DFT results

r2SCAN meta-GGA run on KSr(NH2)3 in P21/c finished: computed direct gap E_g^dir = 2.75 eV
HSE06 hybrid DFT run on rhombohedral potassium erbium zirconium selenide K₃Er₃ZrSe₈ in R3̄m (remark: 4f levels left out) finished: computed direct gap E_g^dir = 2.16 eV
HSE06 hybrid DFT run on monoclinic strontium iron ruthenium oxide Sr₈Fe₂Ru₂O₁₃ in C2/m finished: computed direct gap E_g^dir = 2.17 eV
r2SCAN+U run on trigonal actinium cobalt rhodium oxide AcCoRhO₆ in P312 finished: computed direct gap E_g^dir = 0.39 eV, bandgap calculated with spin–orbit coupling (SOC) = 0.06 eV